Computed values

Calculations on the manganese iron boride MnFeB2 in P21/m, No. 11 (ε_biax = +0.5% in the (001) plane) with GGA-PBEsol yield a V/N of 8.0 Å³ per atom.

With rev-vdW-DF2, we obtain for the lead nickel chloride PbNiCl4 in C2/m, No. 12 (ε_biax = -1.5% in the (100) plane) a V/N of 23.7 Å³ per atom.

Calculations on an isolated sheet of ordered ZrS1.5Se0.5 with DFT-LDA yield an ionization energy of 6.88 eV.

With GGA-PBE, we obtain for O13Pb4Sb2Ti2 in Imm2, No. 44 (ε_biax = -0.75% in the (100) plane) (remark: doubtful) an orientationally averaged effective hole mass (harmonic average) of 0.880 mₑ.